Simulation summary

| Crystal | System | Theory | Remark | E_HOMO vs. vacuum level on the side with the atom [eV] | LUMO level, with the atom-side vacuum level as zero [eV] |
|---|---|---|---|---|---|
| individual Sc atom on a free-standing 1H-MoSe2 membrane with a single-atom Mo vacancy | where it lands, in a periodic sheet of 80 atoms | r²SCAN+rVV10 | - | -5.56 | -5.08 |
| Rh adatom on free-standing 1H-MoSe2 monolayer with a MoSe_6 vacancy, one Mo removed with all six nearest Se | where it lands, in a periodic sheet of 74 atoms | r²SCAN+rVV10 | - | -5.26 | -4.97 |
| one Zn atom on free-standing monolayer 1H-MoSe2 with one Se vacancy in the upper face | where it lands from above, in a periodic sheet of 80 atoms | r²SCAN+rVV10 | - | -5.22 | -4.40 |
| one K atom on free-standing pristine monolayer GaSe | where it lands, in a periodic sheet of 64 atoms | r²SCAN+rVV10 | the spin state depends on the k-mesh | -2.44 | -2.36 |